DFT results

clean Ru(0001), reaction [C2H3O2]* + Ru(EtCp)(dmpd) → dmpd* + [C2H3O2]Ru(EtCp)* (Ru(EtCp)(dmpd) = (2,4-dimethylpentadienyl)(ethylcyclopentadienyl)ruthenium) at a full inhibitor layer of acetic acid (bound by AcOH → C2H3O2* + ½ H2; 7.6 per nm²), less one molecule per cell,, 10 Pa gas pressure, 1.57 nm² cell; transition-state theory on r²SCAN+rVV10 (remark: not checked against measurements; from a constrained structure, not a true saddle; the final products' energy is unknown; with estimated vibrations); log10(net TOF / s⁻¹) at 150 °C, without competing reactions: -49.3; log10(net TOF / s⁻¹) at 250 °C, without competing reactions: -40.1; log10(net TOF / s⁻¹) at 350 °C, without competing reactions: -33.8
clean amorphous HfO2, reaction Hf(NEtMe)4 → Hf(NEtMe)3* + NEtMe* (Hf(NEtMe)4 = tetrakis(ethylmethylamido)hafnium), 10 Pa gas pressure, 1.19 nm² cell; transition-state theory on optB88-vdW//r²SCAN+rVV10 (remark: r2SCAN+rVV10 missed its lab check on sticking probabilities; crowded by its periodic images; one patch of a glass that a learned potential made; the adsorbed molecule has a nearly broken bond); log10(net TOF / s⁻¹) at 150 °C, without competing reactions: 4.1; log10(net TOF / s⁻¹) at 250 °C, without competing reactions: 4.1; log10(net TOF / s⁻¹) at 350 °C, without competing reactions: 4.0; log10(net TOF / s⁻¹) at 450 °C, without competing reactions: 4.0